Simulation summary

GaFeMn2(110) surface (space group Fm-3m), 8.2-Å-thick slab; HSE06 (remark: doubtful: it includes the strain energy of another functional's geometry); surface energy γ: 1.31 J m⁻²